First-principles data

LDA run on wurtzite AlN containing 33.3 at.% indium relative to total cations, (0001) film, 0% biaxial strain, Al₃₂In₁₆N₄₈ SQS cell, homogeneous polarization switching via the h-BN-like structure (remark: the same calculation in r2SCAN+rVV10 missed its lab check; real films switch at far lower fields) finished: intrinsic coercive field from the path's steepest slope (forward) = 41.0 MV/cm, intrinsic coercive field from the path's steepest slope (backward) = 41.3 MV/cm
LDA run on wurtzite GaN with Lu on 16.7% of the cation sites, (0001) film at +1% biaxial strain, one quasi-random Ga40Lu8N48 cell, uniform polarization reversal through the layered hexagonal structure (remark: the same calculation in r2SCAN+rVV10 missed its lab check; real films switch at far lower fields) finished: intrinsic coercive field from the path's steepest slope (forward) = 33.0 MV/cm, intrinsic coercive field from the path's steepest slope (backward) = 33.3 MV/cm
LDA run on polar orthorhombic (Pca21) HfO2 with Ta on 12.5% of the cation sites and compensating vacancies on 3.12% of the cation sites, stress-free, one quasi-random Hf27Ta4O64 cell, uniform polarization reversal with oxygen crossing the cation planes, through Pbcm (remark: the same calculation in r2SCAN+rVV10 missed its lab check; real films switch at far lower fields) finished: intrinsic coercive field from the path's steepest slope (forward) = 21.6 MV/cm, intrinsic coercive field from the path's steepest slope (backward) = 22.6 MV/cm
r2SCAN run on Hf₀.₅Zr₀.₅O₂:Y (Pca2₁, 6.25% cation-site substitution, 1.56% of O sites vacant for charge balance), film orientation (001), biaxial strain -3%, one Hf₁₅Zr₁₅Y₂O₆₃ SQS, switching path: uniform, polar ↔ spacer layer swap (remark: the same calculation in r2SCAN+rVV10 missed its lab check; real films switch at far lower fields) finished: intrinsic coercive field from the path's steepest slope (forward) = 10.8 MV/cm, intrinsic coercive field from the path's steepest slope (backward) = 8.5 MV/cm
r2SCAN run on wurtzite GaN containing 16.7 at.% dysprosium relative to total cations, σ = 0, Ga₄₀Dy₈N₄₈ SQS (one configuration), homogeneous P reversal, wurtzite → h-BN-like → inverted wurtzite (remark: the same calculation in r2SCAN+rVV10 missed its lab check; real films switch at far lower fields) finished: intrinsic coercive field from the path's steepest slope (forward) = 30.5 MV/cm, intrinsic coercive field from the path's steepest slope (backward) = 30.2 MV/cm
r²SCAN+rVV10 run on Al₀.₆₇Sc₀.₃₃N in the wurtzite structure with 2.08% of its cations and 2.08% of its nitrogen atoms removed to form compensating vacancies, σ = 0, Al₃₁Sc₁₆N₄₇ SQS (one configuration), homogeneous P reversal, wurtzite → h-BN-like → inverted wurtzite (remark: this method missed its lab check; real films switch at far lower fields) finished: intrinsic coercive field from the path's steepest slope (forward) = 10.2 MV/cm, intrinsic coercive field from the path's steepest slope (backward) = 10.8 MV/cm
r²SCAN+rVV10 run on o-HfO₂ (Pca21) with Ce on 12.5% of cation sites in a clustered arrangement, zero stress, Hf₂₈Ce₄O₆₄ supercell, homogeneous polarization switching via the tetragonal phase (remark: this method missed its lab check; real films switch at far lower fields) finished: intrinsic coercive field from the path's steepest slope (forward) = 14.6 MV/cm, intrinsic coercive field from the path's steepest slope (backward) = 14.5 MV/cm
r²SCAN+rVV10 run on HfO₂:Ba (Pca2₁, 3.12% cation-site substitution, 1.56% of O sites vacant for charge balance), (111) layer under equibiaxial strain of -1%, one Hf₃₁BaO₆₃ special quasi-random cell, domain-wall-free polarization reversal through the tetragonal phase (remark: this method missed its lab check; real films switch at far lower fields) finished: intrinsic coercive field from the path's steepest slope (forward) = 14.8 MV/cm, intrinsic coercive field from the path's steepest slope (backward) = 8.0 MV/cm
r²SCAN+rVV10 run on Al- and F-doped o-HfO₂ (Pca2₁), Al on 6.25% of cation sites and F on 3.12% of anion sites, stress-free, single Hf₃₀Al₂O₆₂F₂ special quasirandom structure, collective polarization reversal through the Pbcm intermediate with oxygen crossing the cation planes (remark: this method missed its lab check; real films switch at far lower fields) finished: intrinsic coercive field from the path's steepest slope (forward) = 15.6 MV/cm, intrinsic coercive field from the path's steepest slope (backward) = 13.7 MV/cm
PBEsol run on charge-compensated La/Y co-doped polar orthorhombic Hf₀.₅Zr₀.₅O₂ (Pca2_1) with La on 3.12% and Y on 3.12% of cation sites and vacancies on 1.56% of O sites, σ = 0, Hf₁₅Zr₁₅LaYO₆₃ SQS (one configuration), homogeneous P reversal through P4_2/nmc (remark: the same calculation in r2SCAN+rVV10 missed its lab check; real films switch at far lower fields) finished: intrinsic coercive field from the path's steepest slope (forward) = 10.4 MV/cm, intrinsic coercive field from the path's steepest slope (backward) = 7.6 MV/cm
r²SCAN+rVV10 run on polar orthorhombic (Pca21) HfO2 with Lu on 6.25% of the cation sites and Nb on 6.25% of the cation sites, stress-free, one quasi-random Hf28Lu2Nb2O64 cell, uniform polarization reversal through the tetragonal structure (remark: this method missed its lab check; real films switch at far lower fields) finished: intrinsic coercive field from the path's steepest slope (forward) = 17.9 MV/cm, intrinsic coercive field from the path's steepest slope (backward) = 17.3 MV/cm
r²SCAN+rVV10 run on charge-compensated Y/Ti co-doped polar orthorhombic HfO₂ (Pca2_1) with Y on 6.25% and Ti on 3.12% of cation sites and vacancies on 1.56% of O sites, fully relaxed at zero stress, one Hf₂₉Y₂TiO₆₃ special quasirandom structure, uniform switching path that exchanges the polar and spacer layers (remark: this method missed its lab check; another path to the same state is lower; real films switch at far lower fields) finished: intrinsic coercive field from the path's steepest slope (forward) = 15.7 MV/cm, intrinsic coercive field from the path's steepest slope (backward) = 15.1 MV/cm
LDA run on polar orthorhombic (Pca21) HfO2 with Ti on 6.25% of the cation sites, (111) film at 0% biaxial strain, one quasi-random Hf30Ti2O64 cell, uniform polarization reversal through the tetragonal structure (remark: the same calculation in r2SCAN+rVV10 missed its lab check; the tetragonal structure is distorted; real films switch at far lower fields) finished: intrinsic coercive field from the path's steepest slope (forward) = 17.8 MV/cm, intrinsic coercive field from the path's steepest slope (backward) = 20.6 MV/cm
LDA run on wurtzite AlN with B on 16.7% of the cation sites, (0001) film at +3% biaxial strain, one quasi-random Al40B8N48 cell, uniform polarization reversal through the layered hexagonal structure (remark: the same calculation in r2SCAN+rVV10 missed its lab check; real films switch at far lower fields) finished: intrinsic coercive field from the path's steepest slope (forward) = 28.3 MV/cm, intrinsic coercive field from the path's steepest slope (backward) = 26.8 MV/cm
r²SCAN+rVV10 run on Hf₀.₅Zr₀.₅O₂:Mg (Pca2₁, 3.12% cation-site substitution, 1.56% of O sites vacant for charge balance), film orientation (001), biaxial strain -3%, one Zr₁₆Hf₁₅MgO₆₃ SQS, switching path: uniform, polar ↔ spacer layer swap (remark: this method missed its lab check; real films switch at far lower fields) finished: intrinsic coercive field from the path's steepest slope (forward) = 12.2 MV/cm, intrinsic coercive field from the path's steepest slope (backward) = 11.3 MV/cm
LDA run on Pca2₁ ZrO₂ with Y on 6.25% and Ta on 6.25% of the cation sites, (001) layer under equibiaxial strain of 0%, one Zr₂₈Y₂Ta₂O₆₄ special quasi-random cell, domain-wall-free polarization reversal through the tetragonal phase (remark: the same calculation in r2SCAN+rVV10 missed its lab check; probably an upper bound; real films switch at far lower fields) finished: intrinsic coercive field from the path's steepest slope (forward) = 10.1 MV/cm, intrinsic coercive field from the path's steepest slope (backward) = 9.3 MV/cm
PBEsol run on polar orthorhombic (Pca21) Hf0.5Zr0.5O2 with Al on 6.25% of the cation sites and compensating vacancies on 1.56% of the O sites, (111) film at 0% biaxial strain, one quasi-random Hf15Zr15Al2O63 cell, uniform polarization reversal through the tetragonal structure (remark: the same calculation in r2SCAN+rVV10 missed its lab check; the tetragonal structure is distorted; real films switch at far lower fields) finished: intrinsic coercive field from the path's steepest slope (forward) = 8.6 MV/cm, intrinsic coercive field from the path's steepest slope (backward) = 7.6 MV/cm
LDA run on ZrO₂:Mn (Pca2₁, 3.12% cation-site substitution, 1.56% of O sites vacant for charge balance), stress-free, single Zr₃₁MnO₆₃ special quasirandom structure, collective polarization reversal through the Pbcm intermediate with oxygen crossing the cation planes (remark: the same calculation in r2SCAN+rVV10 missed its lab check; real films switch at far lower fields) finished: intrinsic coercive field from the path's steepest slope (forward) = 14.1 MV/cm, intrinsic coercive field from the path's steepest slope (backward) = 14.1 MV/cm
LDA run on charge-compensated La/Ti co-doped polar orthorhombic Hf₀.₅Zr₀.₅O₂ (Pca2_1) with La on 12.5% and Ti on 6.25% of cation sites and vacancies on 3.12% of O sites, fully relaxed at zero stress, one Hf₁₃Zr₁₃La₄Ti₂O₆₂ special quasirandom structure, uniform switching path that exchanges the polar and spacer layers (remark: the same calculation in r2SCAN+rVV10 missed its lab check; includes an atom's hop to another site; real films switch at far lower fields) finished: intrinsic coercive field from the path's steepest slope (forward) = 9.5 MV/cm, intrinsic coercive field from the path's steepest slope (backward) = 3.8 MV/cm
r²SCAN+rVV10 run on polar o-Hf₀.₅Zr₀.₅O₂ with 6.25% of the cations replaced by Ti, (001) layer under equibiaxial strain of 0%, one Hf₁₅Zr₁₅Ti₂O₆₄ special quasi-random cell, domain-wall-free polarization reversal through the tetragonal phase (remark: this method missed its lab check; real films switch at far lower fields) finished: intrinsic coercive field from the path's steepest slope (forward) = 10.8 MV/cm, intrinsic coercive field from the path's steepest slope (backward) = 15.5 MV/cm
r2SCAN run on ZrO₂:Al (Pca2₁, 6.25% cation-site substitution, 1.56% of O sites vacant for charge balance), film orientation (001), biaxial strain -3%, one Zr₃₀Al₂O₆₃ SQS, switching path: uniform, via Pbcm, oxygen through the cation planes (remark: the same calculation in r2SCAN+rVV10 missed its lab check; real films switch at far lower fields) finished: intrinsic coercive field from the path's steepest slope (forward) = 15.3 MV/cm, intrinsic coercive field from the path's steepest slope (backward) = 11.2 MV/cm
r²SCAN+rVV10 run on wurtzite ZnO containing 66.7 at.% magnesium relative to total cations, (0001) film, -2% biaxial strain, Mg₃₂Zn₁₆O₄₈ SQS cell, homogeneous polarization switching via the h-BN-like structure (remark: this method missed its lab check; real films switch at far lower fields) finished: intrinsic coercive field from the path's steepest slope (forward) = 32.5 MV/cm, intrinsic coercive field from the path's steepest slope (backward) = 32.5 MV/cm
PBEsol run on polar o-ZrO₂ with 6.25% of the cations replaced by Ce, (001) layer under equibiaxial strain of -3%, one Zr₃₀Ce₂O₆₄ special quasi-random cell, domain-wall-free polarization reversal through the tetragonal phase (remark: the same calculation in r2SCAN+rVV10 missed its lab check; real films switch at far lower fields) finished: intrinsic coercive field from the path's steepest slope (forward) = 9.0 MV/cm, intrinsic coercive field from the path's steepest slope (backward) = 8.5 MV/cm
r2SCAN run on polar o-HfO₂ with 50% of the cations replaced by Zr, σ = 0, Hf₁₆Zr₁₆O₆₄ SQS (one configuration), homogeneous P reversal through P4_2/nmc (remark: the same calculation in r2SCAN+rVV10 missed its lab check; real films switch at far lower fields) finished: intrinsic coercive field from the path's steepest slope (forward) = 14.3 MV/cm, intrinsic coercive field from the path's steepest slope (backward) = 14.5 MV/cm
r²SCAN+rVV10 run on ZrO₂:Al (Pca2₁, 12.5% cation-site substitution, 3.12% of O sites vacant for charge balance), stress-free, single Zr₂₈Al₄O₆₂ special quasirandom structure, collective polarization reversal through the Pbcm intermediate with oxygen crossing the cation planes (remark: this method missed its lab check; the polar phase is strongly distorted; real films switch at far lower fields) finished: intrinsic coercive field from the path's steepest slope (forward) = 18.7 MV/cm, intrinsic coercive field from the path's steepest slope (backward) = 14.1 MV/cm
LDA run on ZnO (wurtzite), Li content 4.17% and Ga content 4.17% of cation sites, σ = 0, Zn₄₄Li₂Ga₂O₄₈ SQS (one configuration), homogeneous P reversal, wurtzite → h-BN-like → inverted wurtzite (remark: the same calculation in r2SCAN+rVV10 missed its lab check; real films switch at far lower fields) finished: intrinsic coercive field from the path's steepest slope (forward) = 19.1 MV/cm, intrinsic coercive field from the path's steepest slope (backward) = 18.6 MV/cm
r2SCAN run on wurtzite GaN containing 8.33 at.% gadolinium relative to total cations, (0001) film, +3% biaxial strain, Ga₄₄Gd₄N₄₈ SQS cell, homogeneous polarization switching via the h-BN-like structure (remark: the same calculation in r2SCAN+rVV10 missed its lab check; real films switch at far lower fields) finished: intrinsic coercive field from the path's steepest slope (forward) = 31.6 MV/cm, intrinsic coercive field from the path's steepest slope (backward) = 31.6 MV/cm
LDA run on polar orthorhombic (Pca21) ZrO2 with Ca on 3.12% of the cation sites and compensating vacancies on 1.56% of the O sites, stress-free, one quasi-random Zr31CaO63 cell, uniform polarization reversal with the polar and spacer layers swapping roles (remark: the same calculation in r2SCAN+rVV10 missed its lab check; real films switch at far lower fields) finished: intrinsic coercive field from the path's steepest slope (forward) = 9.6 MV/cm, intrinsic coercive field from the path's steepest slope (backward) = 6.8 MV/cm
r2SCAN run on Hf₀.₅Zr₀.₅O₂:Sb (Pca2₁, 12.5% cation-site substitution, 3.12% of O sites vacant for charge balance), fully relaxed at zero stress, one Hf₁₄Zr₁₄Sb₄O₆₂ special quasirandom structure, uniform switching path that exchanges the polar and spacer layers (remark: the same calculation in r2SCAN+rVV10 missed its lab check; real films switch at far lower fields) finished: intrinsic coercive field from the path's steepest slope (forward) = 8.2 MV/cm, intrinsic coercive field from the path's steepest slope (backward) = 4.2 MV/cm
PBEsol run on ZrO₂:Ca (Pca2₁, 3.12% cation-site substitution, 1.56% of O sites vacant for charge balance), film orientation (111), biaxial strain +1%, one Zr₃₁CaO₆₃ SQS, switching path: uniform, polar ↔ spacer layer swap (remark: the same calculation in r2SCAN+rVV10 missed its lab check; real films switch at far lower fields) finished: intrinsic coercive field from the path's steepest slope (forward) = 7.3 MV/cm, intrinsic coercive field from the path's steepest slope (backward) = 7.2 MV/cm
PBEsol run on polar orthorhombic (Pca21) HfO2 with Sn on 6.25% of the cation sites and uncompensated vacancies on 3.12% of the O sites, stress-free, one quasi-random Hf30Sn2O62 cell, uniform polarization reversal through the tetragonal structure (remark: the same calculation in r2SCAN+rVV10 missed its lab check; the tetragonal structure is distorted; real films switch at far lower fields) finished: intrinsic coercive field from the path's steepest slope (forward) = 15.3 MV/cm, intrinsic coercive field from the path's steepest slope (backward) = 9.2 MV/cm
r²SCAN+rVV10 run on Hf₀.₅Zr₀.₅O₂:La (Pca2₁, 6.25% cation-site substitution, 1.56% of O sites vacant for charge balance), (001) layer under equibiaxial strain of +1%, one Hf₁₅Zr₁₅La₂O₆₃ special quasi-random cell, domain-wall-free polarization reversal through the tetragonal phase (remark: this method missed its lab check; the tetragonal structure is no minimum here, so the path may pass by others; real films switch at far lower fields) finished: intrinsic coercive field from the path's steepest slope (forward) = 10.5 MV/cm, intrinsic coercive field from the path's steepest slope (backward) = 6.3 MV/cm